Computed values

* gas-phase reaction AsI3 → AsI2 + I: a collision-limit estimate on ωB97M(2)//PBE0-D3(BJ) (remark: not checked against measurements) log₁₀ of the upper-bound high-pressure-limit rate coefficient in s⁻¹ at 200 °C -3.0, log₁₀ of the upper-bound high-pressure-limit rate coefficient in s⁻¹ at 300 °C 0.5, log₁₀ of the upper-bound high-pressure-limit rate coefficient in s⁻¹ at 400 °C 2.9
* antipolar Pbca-ZrO₂ with 12.5% of the host cations replaced by aluminum and 12.5% by tantalum, no applied stress, one SQS realization with cell contents Zr₂₄Al₄Ta₄O₆₄: r2SCAN+rVV10 effective coordination number of O 3.3, average bond distance of O to its bonded neighbors 2.099 Å
* Si–N bond cleavage by F⁻ in the silicon nitride cluster model Si(OH)₃-N(SiH₃)₂ in aqueous solution, 3 additional explicit water molecules, 1 M etchant, associative mechanism: ωB97M-V/SMD//B3LYP-D4 (remark: this method missed its lab check; in ωB97M-V/SMD it lies below a neighboring minimum, so is no barrier from that side) Gibbs free energy of TS3 (Si-N bond cleavage and H transfer) relative to the separated reactants at 25 °C 73.4 kJ/mol
* amorphous InGaZnO4 (cooled at 270 K/ps), O atom (neighbours Ga at 1.96 Å (which has 4 O), Zn at 2.04 Å (4 O), Zn at 2.05 Å (4 O), In at 2.12 Å (5 O); 2.32 Å from the defect) at an O vacancy (charge +2; the missing O was bonded to 2 In and 1 Zn; nearest metals Zn at 2.0 Å, In at 2.5 Å, In at 2.6 Å, Zn at 2.8 Å and Zn at 3.0 Å): r2SCAN (remark: not checked against measurements; a learned potential made the glass; includes a lasting rearrangement of the glass; without the cell's charged background, about 0.2 eV higher per unit of positive charge; with the core hole its sign may differ) initial-state contribution to the O 1s binding energy shift from the average over O atoms in the defect-free film 0.88 eV, initial-state chemical shift of the O 1s XPS binding energy from the same atom's defect-free value 0.73 eV